First-principles data

formula, symmetry, system, functional, remark, result
tetragonal Sc-Pd-Ag compound Sc3PdAg2, P4/mmm, -, HSE06, -, DOS within ~0.2 eV of EF 0.605 states/eV per atom
rhombohedral AlB4N4P, R3m, sheared by +2.4% between the [11-20] and [1-100] axes, GGA-PBEsol, -, DOS within ~0.2 eV of EF 0.050 states/eV per atom; strain energy per atom 2.217 meV per atom; shear stress component 4.058 GPa
Zr2Ti2C3, R-3m, -, vdW-DF-cx, -, DOS within ~0.2 eV of EF 0.664 states/eV per atom
SrCu2Si, P63/mmc, -, HSE06, -, DOS within ~0.2 eV of EF 0.260 states/eV per atom
orthorhombic W-Ir-Ni compound W2IrNi, Pmm2, -3% strain applied along the [100] axis, BEEF-vdW, -, DOS within ~0.2 eV of EF 0.689 states/eV per atom; mean carrier speed at the Fermi energy 4.099 10⁵ m/s; strain energy per atom 19.85 meV per atom; uniaxial tensile stress (negative in compression) -15.11 GPa
orthorhombic niobium vanadium aluminum nitride (Nb2VAlN2), Imm2, -, v2-sregTM, "doubtful: the average over energy may be far from the value at the Fermi level itself, and can even change the other way", DOS within ~0.2 eV of EF 0.606 states/eV per atom
tetragonal Fe-Pt-Pd compound Fe2PtPd, P4/mmm, -, LDA, -, DOS within ~0.2 eV of EF 0.719 states/eV per atom; mean carrier speed at the Fermi energy 4.151 10⁵ m/s; spin polarisation of the electronic states near the Fermi level -26.51 %; maximum local spin moment 2.704 μB
monoclinic silver silicide (Ag6Si), C2/m, -, rev-vdW-DF2, -, DOS within ~0.2 eV of EF 0.253 states/eV per atom